DFT results

* a-InGaZnO4 (cooling rate 3 K/ps), O atom (of a hydroxyl; neighbours Zn at 2.13 Å (which has 5 O), In at 2.21 Å (5 O), In at 2.49 Å (6 O); H at 0.970 Å; 0.97 Å from the defect) at interstitial H (charge +1; as a hydroxyl; nearest metals Zn at 2.4 Å, Zn at 2.5 Å, In at 2.6 Å, In at 2.8 Å and Ga at 3.3 Å), 1 eV broadening, energy scale calibrated to ZnO's measured peak: r2SCAN with a full core hole (remark: not checked against measurements; a learned potential made the glass) cross section at the 1st of 2 maxima in the O K-edge NEXAFS spectrum 1.34 Mb, peak absorption cross section at the oxygen K edge (2nd peak out of 2) 0.82 Mb
* interstitial O2 molecule in a-InGaZnO of composition In:Ga:Zn = 3:2:1, at a site beside a void where it rests at charge 0 as a triplet O2 molecule, with O bonded to Zn at 2.36 Å, and O bonded to no metal: HSE06 (remark: a learned potential made the glass; not checked against measurements, and a related check on crystals missed; one site in one model) (2-/0) thermodynamic transition level below the conduction band edge 0.54 eV, (-/0) thermodynamic transition level below the conduction band edge 0.57 eV, (2-/-) thermodynamic transition level below the conduction band edge 0.51 eV
* gas-phase dissociative electron attachment e⁻ + Ta(NtBu)(NEtMe)3 → Ta(NEtMe)3 + NtBu⁻: ωB97M-V//ωB97X-D3(BJ) (remark: not checked against measurements) thermodynamic threshold (T = 0 K) 5.92 eV
* a rearranged form of bare β-Ga2O3(010), after adsorbing 5.1 HBr per nm², 1.37 nm² cell: HSE06//r2SCAN+rVV10 (remark: a rebuilt layer, which a real surface needn't reach) vacuum-referenced VBM of the slab's upper half -7.84 eV, E_CBM − E_vac for the slab's top half -3.54 eV